Calculated properties

With r²SCAN+rVV10, we obtain for an O atom (in OH; bonded to H, and to C of the surface; accepting an H bond from O, donating an H bond to O) of reacted H2O2 (split into OH (on Si) and CH4O (with CH3 from the slab, with no bond to the surface)) on CH₃-terminated amorphous SiO₂ (4.1 Si-CH₃ nm⁻²) (θ = 0.69 nm⁻²) (remark: one small patch, and a learned potential made the glass; other products may be lower) a bond length O-H of 0.97 Å, a bond length O-C (to the surface) of 1.43 Å, a hydrogen-bond length from H to its acceptor (accepted from O) of 1.69 Å, a hydrogen-bond length from H to its acceptor (donated to O) of 2.02 Å and a height above the adsorbate-free surface's top heavy atom of -0.2 Å.

With transition-state theory on HSE06-D3(BJ)//r²SCAN+rVV10, we obtain for the reaction OH* + Hhfac → hfac* + H2O (Hhfac = hexafluoroacetylacetone (enol)) on amorphous HfO₂ with 6.7×10¹⁴ OH/cm² (cell footprint 1.19 nm², gas pressure set to 10 Pa) (remark: r2SCAN+rVV10 missed its lab check on sticking probabilities; one patch of a glass that a learned potential made; other bonds change too; with estimated vibrations) a log10 of the reverse rate constant in s⁻¹ (250 °C) of 6.7.

Calculations on gaseous CoClBr (name: bromochlorocobalt) with PBE0-D3(BJ)//ωB97X-D3(BJ) (remark: not checked against measurements) yield a vertical ionization energy of 10.21 eV, an adiabatic ionization energy of 10.17 eV, a vertical electron affinity of 2.44 eV, an adiabatic electron affinity of 2.48 eV and an anion vertical detachment energy of 2.60 eV.

Calculations on a Na-for-Ba substitution in tetragonal TiBaO₃ (at the chemical-potential limit giving the lowest formation energy, Δμ(Na) = -2.38 eV, Δμ(Ba) = -5.72 eV (elemental references)) with r²SCAN with HSE06 band edges (remark: the perfect host is probably unstable at 0 K; not checked against measurements) yield a formation energy with Fermi level at valence band top (charge +1) of 1.29 eV, a formation energy with Fermi level at valence band top (charge -1) of 2.17 eV and a formation energy with Fermi level in mid gap of 0.51 eV.